Computed values

Calculations on Cl interstitial in amorphous In-Ga-Zn-O (In:Ga:Zn = 2:2:1) (charge -1, as a chloride ion, with Cl bonded to Ga at 2.49 Å, In at 2.67 Å, In at 2.82 Å, In at 2.83 Å) with r²SCAN (remark: a learned potential made the glass) yield a highest harmonic wavenumber of the defect's atoms, with the host held of 253 cm-1 and a Bader charge of that Cl of -0.69 e.
With transition-state theory on rev-vdW-DF2//r2SCAN+rVV10, we obtain for the reaction RuO4 → RuO3* + O* at a full inhibitor layer of pivalic acid (bound by tBuCOOH → C5H9O2* + ½ H2; 3.4 per nm²) on bare Cu(111) surface (cell footprint 1.48 nm², gas pressure set to 10 Pa) (remark: not checked against measurements; from a constrained structure, not a true saddle; the inhibitors move aside, over an unknown barrier; with estimated vibrations) a Arrhenius activation energy of the reaction from the adsorbed state (250 °C) of 0.90 eV, a log10 of the rate constant of the reaction from the adsorbed state in s⁻¹ (250 °C) of 4.6, a log10 of the reverse rate constant in s⁻¹ (250 °C) of 9.4 and a log10 of the forward rate per site in s⁻¹, ignoring the reverse reaction (250 °C) of 4.1.
With r2SCAN+rVV10, we obtain for an I atom (bonded to Ti, and to 3 Ru of the surface; one of 2 alike) of intact adsorbed TiI4 on Ru(0001), with a quarter layer of O in hcp hollows (2×2) (coverage 0.99 per nm²) (remark: partly dissociated, with a bond stretched by over 18%; at best metastable, as a reacted form is lower; a bond of the surface opens) a bond length I-Ti of 2.94 Å, a shortest bond length I-Ru (to the surface) of 2.76 Å, a longest bond length I-Ru (to the surface) of 2.93 Å and a height above the adsorbate-free surface's top heavy atom of 1.2 Å.
With scalar-relativistic CCSD(T), we obtain for a neutral Ge atom interacting with a neutral Tc atom in vacuum (lowest electronic state found, head-on collision, vs. center-of-mass energy) (remark: not checked against measurements) a distance of closest approach (at 1000 eV) of 0.618 Å.